DFT results

Formula	Symmetry	Case	Method	Room-temperature spectral width of the acceptor emission [eV]	HR factor of the defect
AlAsS	Pbam	P on S's site	the study of a defect (r2SCAN+rVV10, along one configuration coordinate)	0.21	5.2